compound & symmetry & functional & result \\
\hline
Ta6AlBi & F4132 & r²SCAN & mass per unit volume 14.88 g/cm3; ΔE vs. competing phases 103 meV/atom; atomization energy per atom 6.72 eV/atom; N(E$_F$) 0.99 per eV per atom \\
Fe$_{11}$O$_{12}$ & P$\bar{1}$, triclinic & r2SCAN+U & enthalpy of formation -1.47 eV/atom \\